DFT results

We ran r²SCAN+rVV10 on the band of the Hf-O stretch of OH bonded to Hf (one mode per cell) at the reacting site before the step Hf-O-H* + Zr(NMe2)4 → Hf-O-Zr(NMe2)3* + HNMe2 (earlier: HfCl4 binds at O-H and loses Cl as HCl, then H2O replaces the grafted group's Cl with OH, releasing HCl (three times)) on α-cristobalite SiO2(101) with 4.9 single silanols per nm² (1.6 nm² cell) (remark: such values missed their lab check in r2SCAN+rVV10; less sure, as it couples to atoms that were held) and found that its harm. freq. is 702 cm^-1 and its ω_harm (D in place of H) is 678 cm^-1.